BiGaAl2O6 (C2/c), (110) facet, O-terminated, with Bi beneath, from the bulk band edges / r2SCAN / E_vac − E_CBM 3.02 eV
Mg2TaN3 (C2/m), (131) facet, Mg2TaN3-terminated, with Mg2TaN3 beneath, from the bulk band edges / r2SCAN / E_vac − E_CBM 2.96 eV
ordered MgSe0.5S0.5 (P3m1), (11-20) facet, Mg2SeS-terminated, with Mg2SeS beneath, from the bulk band edges / r2SCAN / E_vac − E_CBM 3.02 eV
SnB4S7 (Pmn21), (100) facet, SnS-terminated, with BS2 beneath, from the bulk band edges / HSE06 / E_vac − E_CBM 2.56 eV